YIr2In in P63/mmc, +3% uniaxial strain along [1-100] by DFT-r2SCAN => E_strained − E_unstrained 6.289 meV atom⁻¹, uniaxial stress (tension positive) 3.180 GPa
AgTi in R-3m by PBEsol+DMFT => largest local d moment surviving at long times in the paramagnet 0.324 μB, instantaneous d-shell moment (maximum over sites) 1.726 μB, mass enhancement m*/m 1.274